Simulation summary

When a Cd/InAs(110) stack is calculated with r2SCAN, the interfacial energy γ is 0.453 J m-2.

When a ZrSi2/Si(110) stack, with interfacial As is calculated with r2SCAN, the interfacial energy γ is 1.13 J m-2.

We ran r2SCAN on a Mg/SiGe(110) stack and found that its interfacial energy γ is 0.504 J m-2.

We ran r2SCAN on a Pb/Ge(110) stack and found that its interfacial energy γ is 0.650 J m-2.

We ran r2SCAN on a Ti5Si3/Ga2AsSb(110) stack and found that its interfacial energy γ is 0.911 J m-2.

When TiSi on SiGe(110) is calculated with r2SCAN, the interfacial energy γ is 1.53 J m-2.

We ran r2SCAN on a V/Ga2AsP(001) stack and found that its interfacial energy γ is -0.0692 J m-2.

We ran r2SCAN on a ZrC/ZnTe(001) stack and found that its interfacial energy γ is 0.319 J m-2.